Q: What does HSE06 give for rhombohedral B5P2AsSb2(11-20) surface in #160 (d_slab = 6.9 Å)?
A: The calculated energy band gap is 1.0 eV.

Task: estimate the DD-r2SCANH result for tetragonal tungstic oxide (WO3) in #113.
Answer: calculated largest spacing between adjacent energy levels near the Fermi level 3.069 eV and calculated E_LUMO − E_HOMO 3.069 eV
Experiment gives WO3 (P21/c) a band gap of 2.8 eV (approximate).